Computed values

MeOH adsorbed on chlorinated monoclinic HfO2(-111), with 2.3 terminal Cl and 6.9 bridging Cl per nm², associative (non-dissociative) adsorption at 0.76 nm⁻² by r2SCAN+rVV10 → shortest bond from adsorbate O to surface Hf 2.46 Å, minimum H-bond length, adsorbate O-H···Cl (H···acceptor distance) 2.21 Å, largest Δr(O–H) upon adsorption 0.019 Å, largest Δr(C–O) upon adsorption 0.017 Å, largest Δr(C–H) upon adsorption -0.008 Å